Computed values

crystal & space group & theory & atomisation energy per atom [eV/atom] \\
\hline
Sr2ZrTiN4 & P4/nmm & r²SCAN & 5.71 \\